At the r2SCAN level, a Nb dopant on a Se site (Nb_Se) in MgSeO4 (I-4, no. 82) (1 out of 8) shows a cell parameter a of 5.412 Å, a c of 7.877 Å, an average distance from the dopant site to its 4 nearest neighbors of 1.841 Å and a ΔV_atom/V_atom of 3.839 %.
At the PET-OMat-S (machine-learned potential) level, MgIn2S2Te2 (C2, no. 5) shows a compression modulus of 20 GPa.
According to WC, chalcopyrite AgInS2 (I-42d) has a VRH shear modulus G of 14.26 GPa, a VRH-averaged elastic modulus E of 39.88 GPa, an elastic modulus C11 of 76.28 GPa, an elastic modulus C12 of 61.22 GPa, an elastic modulus C13 of 59.76 GPa and an elastic modulus C33 of 75.62 GPa.
At the GAM level, Rb2P2MnS6(010) (P21/c, no. 14) (12.2 Å thin film) (remark: doubtful: it includes the strain energy of another functional's geometry) shows an E_surf of 0.14 J m⁻².
According to HSE06, a neutral O vacancy (Vac_O) (site 3 of 5) in Ca2VMnO7 (Cm, no. 8) (calculated in a cell of 33 atoms) has a calculated widest gap in the density of states around EF of 2.986 eV, a calculated occupied-unoccupied gap of 2.986 eV, a total magnetic moment per cell of 8 μB and a largest atomic spin magnetic moment of 2.471 μB.
At the r2SCAN level, a neutral Si-on-Zn antisite (Si_Zn) (site 2 of 3) in La2Zn4Al3Si (P-4m2, no. 115) (calculated in a cell of 40 atoms) shows an average outward relaxation of the first-neighbor shell around the defect of 0.019 Å and a largest atomic shift in the host crystal of 0.060 Å.
According to r2SCAN, CuSnSbSe3(001) (P21/m, no. 11) (8.7 Å thin film) has an E_vac − E_CBM of 3.97 eV.
According to PET-OMat-S (machine-learned potential), Ta4VS8 (Cm, no. 8) has an average volume per atom of 18.4 Å^3/atom.
At the r2SCAN level, a neutral Te vacancy (site 2 of 2) in Ge4SeTe3 (Cm) (24-atom cell) shows an average outward relaxation of the first-neighbor shell around the defect of -0.419 Å and a largest atomic shift in the host crystal of 2.050 Å.
According to HSE06, TaNb3O8F4 (Pmm2, no. 25) has an average volume per atom of 15.1 Å^3/atom.
At the PBEsol level, Ca5MgTe5S (Cm, no. 8) shows an orientationally averaged effective hole mass (harmonic average) of 0.368 mₑ and a mixing energy relative to Ca5MgS6 and Ca5MgTe6 in the C2/m structure of 30.25 meV/atom.
At the PBEsol level, SrZn2F6 (P-31m, no. 162) shows an average volume per atom of 14.2 Å^3/atom.
According to HSE06, Rb2NaRhCl6 (P-3m1) has a cell parameter a of 7.123 Å, a c of 6.716 Å, a D_calc of 2.867 g/cm^3, an average nearest-neighbor distance ⟨dNN⟩ of 2.597 Å and a minimum distance between any two atoms of 2.352 Å.
According to PET-OMat-S (machine-learned potential), Ti2NbAl3 (Cmmm) has a softest optical mode frequency at q = 0 (negative if unstable) of 205.7 cm⁻¹.
At the LDA level, a sheet of WMoS3Se (C2/m, no. 12) (layer number N = 1) shows a CBM effective mass of 0.41 mₑ.
At the r2SCAN+rVV10 level, a sheet of AgCrP2S6 (P2/c, no. 13) (layer number N = 1) (remark: not the ground state) shows a cleaving energy of 0.26 J m⁻².
At the rev-vdW-DF2 level, the (110) surface of VMnFeAl (F-43m) (8.0 Å film) (remark: doubtful) shows a magnetic moment per atom of 0.52 μB per atom.
According to HSE06@PBE, a sheet of BiSbTe3 (P21/m, no. 11) (2-layer) has a calculated band gap of 0.87 eV.
At the r2SCAN+D3(BJ)-ATM level, a Ge dopant on a Sb site (Ge_Sb) in La3SbO3 (C2/m, no. 12) (with 25% germanium) (remark: doubtful) shows a total magnetic moment per cell of 0.333 μB and a largest atomic spin magnetic moment of 0.117 μB.
According to LDA, the (100) surface of NiBi (Cmcm) (9.2 Å film) (remark: doubtful) has a mean density of states in a window of roughly ±0.2 eV centred on EF of 0.630 states/eV per atom.
According to PBEsol, RbKSc2As2O(100) (I4mm, no. 107) (4.3 Å thin film) has an E_vac − E_VBM of 2.41 eV.
According to PET-OMAD-S (machine-learned potential), an I dopant on a Te site (I_Te) in Ir2AuTe4 (Fd-3m, no. 227) (1 out of 32) has an energy of substitution of 0.24 eV.
At the PBEsol level, Fe3PtNi2 (P4/mmm, no. 123) shows a softest optical mode frequency at q = 0 (negative if unstable) of 85.25 cm⁻¹.
At the MACE-MPA-0 (machine-learned potential) level, a Si dopant on a N site (Si_N) (site 2 of 2) in B5N4P (Imm2, no. 44) (1 out of 20) shows an energy of substitution of 5.85 eV.
At the AM05 level, a neutral P vacancy (V_P) (next to 3 Al and 1 In) in In2AlPAs2 (P3m1, no. 156) (calculated in a cell of 48 atoms) (remark: doubtful: the moment doesn't fit the electron count, so bands are partly filled on this k-mesh) shows a total magnetic moment per cell of 0.778 μB and a largest atomic spin magnetic moment of 0.038 μB.
According to r2SCAN, an Au dopant on a Zn site (Au_Zn) (5-fold site) in Ba2MgZn3Ga4 (C222, no. 21) (1 out of 9) has a mean density of states in a window of roughly ±0.4 eV centred on EF of 0.488 states/eV per atom.
According to optPBE-vdW, the (11-20) surface of In2S3 (R-3c) (6.6 Å film) has a calculated minimum vertical band gap of 0.727 eV. Measurements on bulk In2S3 (β, I41/amd) find a smallest direct gap of 2.03 eV (300 K, optical).
According to AM05, LiCa5Zn5Sn (Imm2, no. 44) has an enthalpy of formation of -0.17 eV atom⁻¹.
At the r2SCAN+D3(BJ)-ATM level, an In dopant on a Zr site (In_Zr) in cubic ZrV2O7 (Pa-3, no. 205) (1 out of 4) shows an energy of substitution of 8.27 eV.
At the HSEsol level, Nb8Ir(010) (Fmmm, no. 69) (9.7 Å thin film) (remark: doubtful: it includes the strain energy of another functional's geometry) shows an E_surf of 3.07 J m⁻².
At the LDA level, Rh4PtGa5(110) (P4/mmm, no. 123) (8.3 Å thin film) shows a work function Φ of 4.95 eV.
At the Hartree-Fock level, a neutral As-on-In antisite (As_In) in InGa3PAs3 (Pmm2, no. 25) (calculated in a cell of 32 atoms) shows a calculated widest gap in the density of states around EF of 4.784 eV and a calculated occupied-unoccupied gap of 4.784 eV.